DFT results

diamond cubic Si in Fd3̄m, Cu on a lattice site, charge 0, spin 1/2, about Cs symmetry, nucleus: Si with 1 Cu at 2.28 Å and 3 Si at 2.32 to 2.37 Å, 3.8 Å from the atom with the most spin | DD-PBE0 on HSE06 geometries (remark: not the lowest state that a search found; not HSE06's ground state; may be spin-contaminated; sensitive to the k-mesh; rough, as it's sensitive to the k-mesh; the isotropic part lacks core polarization) | ²⁹Si isotropic hf coupling (A_xx + A_yy + A_zz)/3: -26.0 MHz | axial component b of the ²⁹Si hyperfine tensor (A∥ = a + 2b): -6.68 MHz
β-Si₃N₄, P-on-Si substitution, charge 0, spin 1/2, about C1 symmetry, nucleus: Si with 4 N at 1.72 to 1.74 Å, 3.15 Å from the atom with the most spin | PBEsol on HSE06 geometries (remark: this charge is never the stable one; the isotropic part lacks core polarization) | ²⁹Si isotropic hf coupling (A_xx + A_yy + A_zz)/3: -137 MHz | axial component b of the ²⁹Si hyperfine tensor (A∥ = a + 2b): -7.76 MHz